First-principles data

- ordered Hf0.6Zr0.4S2, free-standing 2D crystal: r2SCAN meta-GGA hole effective mass (harmonic mean over directions) 0.275 m_0
- AgLuH2F2 (#160): r2SCAN+D4 hole effective mass (harmonic mean over directions) 0.572 m_0
- demicheleite-(Cl) (BiSCl), -1.5% [010] uniaxial strain: DFT-LDA hole effective mass (harmonic mean over directions) 0.537 m_0, strain energy per atom 0.917 meV/atom, uniaxial stress (+ tensile, − compressive) -0.819 GPa
- HfTiO4 (Pmmm), +2.25% shear strain between [100] and [001]: GGA-PBEsol hole effective mass (harmonic mean over directions) 2.214 m_0, strain energy per atom 1.838 meV/atom, shear stress σ_s 2.295 GPa
- ordered Ge0.3125Si0.6875 (#6), biaxially strained by +0.5% in the (001) plane: GGA-PBEsol hole effective mass (harmonic mean over directions) 0.166 m_0, strain energy per atom 0.668 meV/atom, half-trace of the in-plane stress tensor (compression negative) 1.019 GPa
- ZrSi4C5 (#82): GGA-PBE hole effective mass (harmonic mean over directions) 1.318 m_0
- AlGaCu2O4 (#164), -1% [0001] uniaxial strain: GGA-PBEsol (remark: doubtful) hole effective mass (harmonic mean over directions) 3.652 m_0
- AlGaIn2O6 (#146), P = 2 GPa: PBE+D3 hole effective mass (harmonic mean over directions) 1.955 m_0